[LDA] cubic TaFe4Zn (F-43m): electronic density of states near the Fermi level (within about 0.4 eV) = 0.855 states/eV per atom, spin polarization ratio near the Fermi energy = -7.41 %, largest single-site spin moment (m_max) = 1.600 μ_B
[r2SCAN+SOC] tetragonal Rh5Pt2(101) slab (I4/mmm), t_film = 8.0 Å: electronic density of states near the Fermi level (within about 0.2 eV) = 1.585 states/eV per atom
[HSE06] MnPt4Ni5 (P4/m), (101) surface, 9.2 Å film (remark: doubtful: it includes the strain energy of another functional's geometry): surface energy σ = 1.7 J/m^2
[r2SCAN] tetragonal ScPtIn2 (I4/mmm) (remark: doubtful): electronic density of states near the Fermi level (within about 0.2 eV) = 0.477 states/eV per atom